rev-vdW-DF2//r2SCAN+rVV10 gives the reaction Y* + F* + SiH4(g) → YH* + SiH3F(g) at a top Y atom (originally bonded to 3 O and 3 F) on fluorinated Y2O3(111) surface of the bixbyite phase at a F coverage of 3.1 nm⁻² (surface unit cell of 1.94 nm²) (remark: not checked against measurements) a ΔE_uptake of the ligand of 1.28 eV. DFT-HSE06 predicts that H at an O vacancy near the interface of SiO2 with Si-strained Si0.75Ge0.25(001) (in the Si0.75Ge0.25, 0.3 Å away from interface 1) (remark: one site in one model; not checked against measurements) has a H dissociation energy to an interstitial site 8.3 Å into Si0.75Ge0.25, EF at EV of Si0.75Ge0.25 (positive if bound) of 1.08 eV, a hydrogen binding energy (> 0 if bound) relative to the interstitial 8.3 Å within Si0.75Ge0.25, EF at mid-gap of Si0.75Ge0.25 of 1.08 eV and a binding energy of H (positive for bound) referenced to the H interstitial 8.3 Å deep in Si0.75Ge0.25, EF at the conduction-band minimum of Si0.75Ge0.25 of 0.77 eV. DFT-PBEsol gives Mn substituting for Co at the symmetric Σ3 [1-10] tilt grain boundary with (112) boundary plane in fluorite CoSi2 (one segregated atom for every 1.04 nm² of boundary) (remark: not checked against measurements; the fracture surfaces are metastable) a Rice-Wang strengthening energy per solute atom (positive = strengthening, negative = embrittling), solute in its most stable site on either fracture surface of -0.57 eV. ωB97M-V without VV10//ωB97X-D3(BJ) gives gaseous Pt(CO)2(PMe3) (name: dicarbonyl(trimethylphosphine)platinum) a dipole moment μ of 4.89 D. rev-vdW-DF2 predicts that the band of the antisymmetric Si-O stretch of O bonded to two Si (one mode per cell) at the reacting site before the step Si-O-H* + HfCl4 → Si-O-HfCl3* + HCl (earlier: SiCl4 binds at O-H and loses Cl as HCl, then H2O replaces the grafted group's Cl with OH, releasing HCl (three times)) on α-cristobalite SiO2(101) surface with 4.9 single silanol groups per nm² (1.6 nm² supercell) has a mean internuclear distance r of the bonds taking part in the stretch of 1.618 Å. HISS gives a W–O defect pair (W_In–O_i) in monoclinic ZnGaInO4 (P2/m) (cation-ordered structure, In site coordinated by 6 O, average distance 2.19 Å, total magnetic moment 0 μB for q = +3 and 1 μB for q = +2, metastable configuration for q = +2) (remark: one charge is never the lowest (negative U); such values missed their lab check) an E(q = +3, Req of q = +2) − E(q = +3, Req of q = +3) of 1.04 eV, a Huang–Rhys factor for lattice relaxation after the charge-state change +2 → +3, evaluated in charge state +3 of 32, a ħω_eff, charge state q = +3, along the +3/+2 configuration coordinate of 28 meV, an E(q = +2, Req of q = +3) − E(q = +2, Req of q = +2) of 1.10 eV, a Huang–Rhys factor for lattice relaxation after the charge-state change +3 → +2, evaluated in charge state +2 of 35 and a ħω_eff, charge state q = +2, along the +3/+2 configuration coordinate of 27 meV. PBEsol on r2SCAN geometries gives Hf migration by the vacancy mechanism in Ni3Si (Pm-3m) (starting from Hf on Ni's site and a vacancy of Ni, whose lowest pair has Hf moved to Si's site, rich limits set by the pure elements or spontaneous vacancies, ignoring other compounds) (remark: the same calculation in r2SCAN missed its lab check; an upper bound; diffusion in real samples may be far faster) an activation energy of diffusion with equilibrium vacancies, Ni-rich of 2.42 eV and an activation energy of diffusion with equilibrium vacancies, Si-rich of 1.71 eV. r2SCAN+rVV10 gives a shorted metal-ferroelectric-metal structure of Pca2_1 Hf0.5Zr0.5O2(001) with Ni(110) as top and bottom electrodes (8 cation planes in the ordered alloy film, lattice mismatch taken up by straining the fcc nickel, sharp-interface monodomain model, polarization relative to the cubic fluorite parent) (remark: this method missed its lab check; includes any change in the interface's bonding) a change in electron barrier height on polarisation reversal (pointing away from the electrode minus towards it) of -0.94 eV and an effective screening length of the metal–ferroelectric interface of -0.063 Å. HSE06-D3(BJ)//r2SCAN+rVV10 predicts that the reaction Co(acac)* + F* + Sn(acac)2(g) → Co(acac)2* + SnF(acac)(g) at a top Co atom (originally bonded to 5 F) on CoF2(110) (1.25 nm² cell) (remark: not checked against measurements; crowded by its periodic images) has a ΔE_uptake of the ligand of 0.35 eV. TASK on r2SCAN+rVV10 geometries predicts that a shorted capacitor of polar (Pca21) Hf0.5Zr0.5O2 (001) between Mo(110) electrodes (8 cation planes thick, ordered alloy, bcc Mo strained to fit the film, abrupt single-domain model, polarization counted from cubic fluorite, with 1/6 O added for each outermost cation at its top interface, polarized away from the top interface) (remark: not checked against measurements) has an E⊥ in the film (normal to the film plane, negative if opposing P) of 1.3 MV/cm. HSE06-D3(BJ)//r2SCAN+rVV10 predicts that the etch step F2(g) → F (on 1 O and 1 Zr) + F (on 1 Zr), with the surface's Zr-O parted (F2 breaking its F-F bond) on bare monoclinic ZrO2(-111) (1.33 nm² cell) has a theoretical initial thin-slab band gap including surface states of 5.25 eV, a position of the slab's highest filled level prior to reaction, with the vacuum level set to zero of -7.57 eV, a pre-reaction lowest unoccupied energy level of the slab with respect to vacuum of -2.32 eV and a theoretical band gap of the thin slab with adsorbed products, including surface states of 4.28 eV. HSE06-D3(BJ)//r2SCAN+rVV10 gives the reaction O-GaMe2* + H2O → O-GaMe(OH)* + CH4 (co-reactant's ligand exchange; following O-H* + GaMe3 → O-GaMe2* + CH4; the grafted Ga is bonded to one O and one OH of the surface) on hydroxylated monoclinic HfO2(-111) surface bearing 2.3 terminal OH and 2.3 bridging OH per nm² (1.31 nm² surface cell) a vacuum-referenced LUMO level of the slab after the step and desorption of any gaseous product of -1.42 eV.